Computed values

[r²SCAN] CsCoCl3 (cesium trichlorocobaltate(II)) in P6_3/mmc, +1.5% biaxial strain in the (0001) plane (remark: doubtful): strain energy = 73.99 meV/atom
[r²SCAN] Pd4Ag5 in Immm, -1.5% biaxial strain in the (100) plane (remark: doubtful): strain energy = 4.763 meV/atom
[BEEF-vdW] Ga (elemental gallium) in R-3m, -0.75% biaxial strain in the (0001) plane (remark: doubtful): strain energy = 0.811 meV/atom
[GGA-PBEsol] In8Al2P8BiSb in Pm, +2% biaxial strain in the (010) plane: strain energy = 7.583 meV/atom, mean in-plane stress (negative in compression) = 2.303 GPa
[PET-OMat-S (machine-learned potential)] Au8Ag in I4/mmm, -0.5% uniaxial strain along [110] (remark: doubtful: it relaxed to a cell whose proportions differ from the given one's by over 8%): strain energy = 0.074 meV/atom, uniaxial tensile stress (negative in compression) = -0.186 GPa
[rigid-ion Morse (force field)] Gd2Sn2O7 (gadolinium stannate) in Fd-3m, +5.4% shear strain between [110] and [001]: strain energy = 10.55 meV/atom, shear component of the stress tensor = 4.655 GPa
[r²SCAN] BaPbTi2O6 in Amm2, +2.4% uniaxial strain along [010], other dimensions held: strain energy = 5.065 meV/atom, uniaxial tensile stress (negative in compression) = 5.623 GPa
[MACE-MPA-0 (machine-learned potential)] WPdNi2Ge2 in P4mm, +1.12% shear strain between [110] and [001]: strain energy = 0.255 meV/atom, shear component of the stress tensor = 0.533 GPa
[r²SCAN] Pb5SnSe6 in P-3m1, +3% biaxial strain in the (11-20) plane, other dimensions held (remark: doubtful: two programs disagree under PBEsol): strain energy = 18.29 meV/atom
[PET-OMat-S (machine-learned potential)] Ca2MgPt4Ge3 in P-4m2, -3% biaxial strain in the (110) plane, other dimensions held: strain energy = 27.07 meV/atom, mean in-plane stress (negative in compression) = -8.129 GPa
[r2SCAN+rVV10] orthorhombic potassium metaaluminate, +1.6% biaxial strain in the (001) plane, other dimensions held: strain energy = 3.448 meV/atom, mean in-plane stress (negative in compression) = 2.355 GPa
[GGA-PBEsol] Cu2NbVO6 in R3, -3% uniaxial strain along [0001]: strain energy = 4.622 meV/atom, uniaxial tensile stress (negative in compression) = -4.222 GPa
[GGA-PBEsol] rutile tin(IV) oxide, +2.25% shear strain between [110] and [001]: strain energy = 1.598 meV/atom, shear component of the stress tensor = 2.047 GPa
[SevenNet-0 (machine-learned potential)] NiAuIn in Imma, -0.8% uniaxial strain along [010] (remark: doubtful: it relaxed to a cell whose proportions differ from the given one's by over 8%): strain energy = 0.219 meV/atom, uniaxial tensile stress (negative in compression) = -0.483 GPa
[PET-OMat-S (machine-learned potential)] CsHgN3O6 in R3, -4.5% biaxial strain in the (0001) plane, other dimensions held: strain energy = 11.69 meV/atom, mean in-plane stress (negative in compression) = -2.848 GPa
[PET-MAD-S 1.6 (machine-learned potential)] Rb2CuPo2 in Ibam, +1.5% biaxial strain in the (001) plane: strain energy = 1.638 meV/atom, mean in-plane stress (negative in compression) = 0.445 GPa
[MACE-MPA-0 (machine-learned potential)] Ag2Te2O7 in Imma, -0.75% biaxial strain in the (001) plane: strain energy = 0.865 meV/atom, mean in-plane stress (negative in compression) = -1.364 GPa
[GFN1-xTB (tight binding)] Al5B2P2As5 in R3m, +3% biaxial strain in the (0001) plane: strain energy = 16.20 meV/atom, mean in-plane stress (negative in compression) = 4.328 GPa
[r²SCAN] Y2Ir6B in Fm-3m, +2% biaxial strain in the (001) plane (remark: doubtful): strain energy = 14.37 meV/atom
[PET-OMat-S (machine-learned potential)] chalcopyrite AGS, -0.8% biaxial strain in the (110) plane: strain energy = 0.822 meV/atom, mean in-plane stress (negative in compression) = -0.752 GPa
[r2SCAN+D3(BJ)] ZrSe3 in Cmcm, -2% biaxial strain in the (010) plane: strain energy = 8.453 meV/atom, mean in-plane stress (negative in compression) = -2.811 GPa
[rVV10] GeF4 in C2/c, +3% biaxial strain in the (010) plane: strain energy = 1.804 meV/atom, mean in-plane stress (negative in compression) = 0.618 GPa
[MACE-MPA-0 (machine-learned potential)] Tl2Te (thallous telluride) in P-3m1, +4.5% biaxial strain in the (0001) plane, other dimensions held: strain energy = 15.03 meV/atom, mean in-plane stress (negative in compression) = 1.320 GPa
[PET-MAD-S 1.6 (machine-learned potential)] BaMg2Si2O7 in C2/c, +1.5% biaxial strain in the (001) plane: strain energy = 1.565 meV/atom, mean in-plane stress (negative in compression) = 1.233 GPa